DFT results

bare 4H-SiC(11-20), C atom (bonded to 3 H and Si; one of 3 alike) of intact adsorbed SiMe3(NMe2), coverage 0.93 per nm²
functional: PBEsol ΔSCF on r²SCAN+rVV10 geometries
remark: not checked against measurements; at best metastable, as a reacted form is lower
C 1s core-level shift relative to C bonded to 3 H and one Si in gas-phase SiMe3(NMe2): 0.20 eV

amorphous In-Ga oxide (In:Ga = 1:5), Ga atom (with a share of the trapped electrons; neighbours O at 1.93, 1.94 and 2.00 Å; nearest metal Ga at 2.41 Å; 2.58 Å from the defect) at interstitial H (charge -1; as a hydroxyl; nearest metals Ga at 2.3 Å, Ga at 2.5 Å, Ga at 2.6 Å, Ga at 2.7 Å and Ga at 2.9 Å)
functional: LAK on r²SCAN geometries
remark: such values missed their lab check; a learned potential made the glass; metals trap two of the electrons, and in HSE06 such forms are almost never as stable as charge +1; includes a lasting rearrangement of the glass
⁷¹Ga quadrupolar coupling constant C_Q: -29.1 MHz
electric field gradient asymmetry parameter: 0.28